## SiGe (F-43m) with In on 1.56% of the Ge sites (3.7×10²⁰ cm⁻³), ordered alloy, periodic array of neutral dopants, at the undoped r2SCAN lattice, no spin-orbit coupling
TASK on r²SCAN geometries results
remark: not checked against measurements
change in energy with doping of the lowest level arising from valence band edge splitting: -0.553 eV
VBM spectral weight (lowest split component): 10 %
valence band edge shift due to doping (second split component from the bottom): 0.117 eV
share of the valence-band-edge spectral weight in the second-lowest split level: 89 %